{"compound": "YRu3SnSi", "space_group": "P-6m2", "system": "+3.6% biaxial strain in the (0001) plane", "method": "r2SCAN", "remark": "doubtful", "density of states within about 0.2 eV of the Fermi level [states/eV per atom]": 0.701}
{"compound": "BaLu2Ti", "space_group": "P-6m2, hexagonal", "system": "using the BaLu2Zr cell parameters", "method": "PBE", "density of states within about 0.2 eV of the Fermi level [states/eV per atom]": 1.261, "mean Fermi velocity [10⁵ m/s]": 2.534}
{"compound": "CuAlO2", "space_group": "P4mm", "system": "on the lattice of CuGaO2", "method": "LDA", "density of states within about 0.2 eV of the Fermi level [states/eV per atom]": 0.312, "mean Fermi velocity [10⁵ m/s]": 5.048}
{"compound": "W", "method": "PBEsol", "density of states within about 0.2 eV of the Fermi level [states/eV per atom]": 0.454, "mean Fermi velocity [10⁵ m/s]": 8.375, "shear modulus (Hill average) [GPa]": 157.0, "Young's modulus (Hill average) [GPa]": 407.4, "elastic constant C11 [GPa]": 567.9, "elastic constant C12 [GPa]": 218.9, "experimental value": "shear modulus = 150 GPa (soft), Young's modulus = 400 GPa (bcc), C11 = 501 GPa (cubic, single crystal, 293 K), C12 = 198 GPa (bcc)"}
{"compound": "Hf2ZrSe3Te3", "space_group": "P3m1, trigonal", "system": "ε_biax = -0.5% in the (0001) plane", "method": "PBE+D3(BJ)", "density of states within about 0.2 eV of the Fermi level [states/eV per atom]": 0.251, "energy relative to the unstrained cell [meV/atom]": 0.517, "mean in-plane stress, positive in tension [GPa]": -0.500}
{"compound": "FePtB", "space_group": "Ima2, orthorhombic", "method": "LDA", "density of states within about 0.2 eV of the Fermi level [states/eV per atom]": 0.780, "spin polarisation near the Fermi level [%]": -45.65, "largest spin moment on one atom [μB]": 2.056}
{"compound": "VReSe4", "space_group": "P-6m2, hexagonal", "method": "PBE", "density of states within about 0.2 eV of the Fermi level [states/eV per atom]": 0.824, "spin polarisation near the Fermi level [%]": -7.52, "largest spin moment on one atom [μB]": 0.422}
{"compound": "Ni3Sn2Sb2", "space_group": "C2/m, monoclinic", "system": "(100) plane strained biaxially by +2%, remaining dimensions unchanged", "method": "optB88-vdW", "density of states within about 0.2 eV of the Fermi level [states/eV per atom]": 0.518, "energy relative to the unstrained cell [meV/atom]": 9.652, "mean in-plane stress, positive in tension [GPa]": 3.707}
{"compound": "rock-salt TiN", "space_group": "Fm-3m", "system": "+0.75% biaxial strain in the (001) plane", "method": "r2SCAN", "density of states within about 0.2 eV of the Fermi level [states/eV per atom]": 0.418, "mean Fermi velocity [10⁵ m/s]": 7.149, "energy relative to the unstrained cell [meV/atom]": 2.000, "mean in-plane stress, positive in tension [GPa]": 4.779}
{"compound": "Cr3Si-type Nb3Sb", "system": "-1% uniaxial deformation along [110]", "method": "RPBE", "remark": "doubtful", "density of states within about 0.2 eV of the Fermi level [states/eV per atom]": 0.472}
{"compound": "TaIrCo2", "space_group": "P4/mmm", "method": "MS2", "density of states within about 0.2 eV of the Fermi level [states/eV per atom]": 0.482, "mean Fermi velocity [10⁵ m/s]": 3.803}
{"compound": "vacancy-ordered double perovskite Cs2WCl6", "method": "r2SCAN", "density of states within about 0.2 eV of the Fermi level [states/eV per atom]": 1.402, "shear modulus (Hill average) [GPa]": 6.37, "Young's modulus (Hill average) [GPa]": 16.42, "elastic constant C11 [GPa]": 19.04, "elastic constant C12 [GPa]": 9.87, "elastic constant C44 [GPa]": 7.95}
{"compound": "orthorhombic PtSi", "space_group": "Pnma, orthorhombic", "system": "applied [100]–[001] shear of +3.6%", "method": "PBE", "density of states within about 0.2 eV of the Fermi level [states/eV per atom]": 0.225}
{"compound": "NbWSe4", "system": "sheet, in-plane strain: +1.5%, biaxial", "method": "GFN1-xTB (tight binding)", "density of states within about 0.2 eV of the Fermi level [states/eV per atom]": 0.727, "energy relative to the unstrained cell [meV/atom]": 3.795, "mean in-plane stress, positive in tension [N/m]": 1.192}
{"compound": "PdPt2", "space_group": "P-3m1", "system": "on the lattice of PdNi2", "method": "PBE", "density of states within about 0.2 eV of the Fermi level [states/eV per atom]": 1.228, "mean Fermi velocity [10⁵ m/s]": 4.830}
{"compound": "TaNb2CN2", "space_group": "P-6m2, hexagonal", "system": "(0001) plane strained biaxially by +4.5%, remaining dimensions unchanged", "method": "PW91", "density of states within about 0.2 eV of the Fermi level [states/eV per atom]": 0.451}
{"compound": "RuBiFe2O6", "space_group": "R3, rhombohedral", "system": "external pressure of 3 GPa", "method": "LAK", "density of states within about 0.2 eV of the Fermi level [states/eV per atom]": 0.452, "spin polarisation near the Fermi level [%]": -99.90, "largest spin moment on one atom [μB]": 3.983}
{"compound": "ordered Hf0.25Zr0.75C", "space_group": "Pm-3m, cubic", "system": "+2% uniaxial deformation along [111]", "method": "r2SCAN", "density of states within about 0.2 eV of the Fermi level [states/eV per atom]": 0.107, "energy relative to the unstrained cell [meV/atom]": 6.575, "uniaxial stress, positive in tension [GPa]": 8.345}
{"compound": "TaReMoP3", "space_group": "Amm2, orthorhombic", "method": "optB88-vdW", "density of states within about 0.2 eV of the Fermi level [states/eV per atom]": 0.441}
{"compound": "ordered Hf0.5Ti0.5C", "space_group": "P4/mmm, tetragonal", "method": "PBE", "density of states within about 0.2 eV of the Fermi level [states/eV per atom]": 0.149, "shear modulus (Hill average) [GPa]": 176.1, "Young's modulus (Hill average) [GPa]": 424.7, "elastic constant C11 [GPa]": 471.1, "elastic constant C12 [GPa]": 142.9, "elastic constant C13 [GPa]": 105.7}
{"compound": "ordered Ta0.4Nb0.6C", "space_group": "C2/m, monoclinic", "method": "LDA", "density of states within about 0.2 eV of the Fermi level [states/eV per atom]": 0.336}
{"compound": "anti-NiAs-type NbN", "method": "PBEsol", "density of states within about 0.2 eV of the Fermi level [states/eV per atom]": 0.200, "mean Fermi velocity [10⁵ m/s]": 4.783}
{"compound": "Ru4Ir", "space_group": "Cm", "system": "+1.5% uniaxial strain along [010]", "method": "PBE", "density of states within about 0.2 eV of the Fermi level [states/eV per atom]": 0.789}
{"compound": "GaAlCO", "space_group": "P3m1, trigonal", "system": "+1.2% uniaxial deformation along [0001]", "method": "PBEsol", "density of states within about 0.2 eV of the Fermi level [states/eV per atom]": 0.086, "energy relative to the unstrained cell [meV/atom]": 0.348, "uniaxial stress, positive in tension [GPa]": 0.787}
{"compound": "Pd3Ni3GeSi2", "space_group": "P-6", "system": "+0.8% biaxial strain in the (0001) plane", "method": "r2SCAN", "density of states within about 0.2 eV of the Fermi level [states/eV per atom]": 0.230}
{"compound": "ordered PdPtGe0.5Si1.5", "space_group": "Pm, monoclinic", "method": "PBE", "density of states within about 0.2 eV of the Fermi level [states/eV per atom]": 0.263}
{"compound": "ordered Sn0.4Si0.6C", "space_group": "R3m, rhombohedral", "method": "r2SCAN+rVV10", "density of states within about 0.2 eV of the Fermi level [states/eV per atom]": 0.135}
{"compound": "B2 LaHg", "system": "ε_biax = +3% in the (001) plane", "method": "r2SCAN", "density of states within about 0.2 eV of the Fermi level [states/eV per atom]": 1.317, "mean Fermi velocity [10⁵ m/s]": 3.433, "mean in-plane stress, positive in tension [GPa]": 1.148}
{"compound": "W2CrN3", "space_group": "P-6m2, hexagonal", "system": "using the W2MoN3 cell parameters", "method": "PBE", "density of states within about 0.2 eV of the Fermi level [states/eV per atom]": 0.595, "spin polarisation near the Fermi level [%]": 59.59, "largest spin moment on one atom [μB]": 2.135, "Drude plasma energy (mean over directions) [eV]": 2.947, "Drude plasma energy (in the basal plane) [eV]": 3.239, "resistivity times mean free path, ρλ (mean over directions) [10⁻¹⁶ Ω m²]": 16.89}
{"compound": "Cu3Al", "space_group": "P-3m1", "system": "at 2 GPa", "method": "LDA", "density of states within about 0.2 eV of the Fermi level [states/eV per atom]": 0.265, "mean Fermi velocity [10⁵ m/s]": 8.193}
{"compound": "B2 NiGa", "method": "LDA", "density of states within about 0.2 eV of the Fermi level [states/eV per atom]": 0.415, "mean Fermi velocity [10⁵ m/s]": 7.442}
{"compound": "SnMoSe4", "space_group": "P-6m2", "system": "+2.25% biaxial strain in the (0001) plane", "method": "LDA (VWN)", "density of states within about 0.2 eV of the Fermi level [states/eV per atom]": 0.313}